r2SCAN+rVV10 predicts that NaSn6Ge24MoTe32 in Cm, no. 8 has a calculated band gap of 0.17 eV. DD-r2SCANH gives silicon mononitride (SiN) in Pbca, no. 61 a calculated band gap of 3.99 eV. DFT-HSE06 gives Ca26ThC27Se9 in P3m1, no. 156 a calculated band gap of 0.00 eV. DFT-HSE06 gives NiCoCrNbO6 in Pna21, no. 33 a calculated band gap of 3.22 eV. DFT-HSE06 gives 27R-silicon carbide in R3m, no. 160 a calculated band gap of 2.92 eV. Experiment gives SiC (α (hexagonal), P63mc) a band gap of 3.0 eV. DFT-r2SCAN gives KYHfS4 in Pmma, no. 51 a calculated band gap of 1.61 eV. DFT-HSE06 predicts that BaLaYSiO3N2 in Fmmm, no. 69 has a calculated band gap of 2.78 eV. DFT-r2SCAN gives MgZnAlO2(BO3) in Pbam, no. 55 a calculated band gap of 4.85 eV. HSEsol predicts that Hg8Cd7PdO16 in P21/c, no. 14 has a calculated band gap of 1.39 eV. DFT-HSE06 gives Cd4Se3S in Pmn21 a calculated band gap of 1.68 eV. HSE06+D3 gives BaCu2TeSe in Pnma, no. 62 a calculated band gap of 1.33 eV. DFT-r2SCAN predicts that RbHf3B9 in P6/mmm, no. 191 has a calculated band gap of 0.00 eV.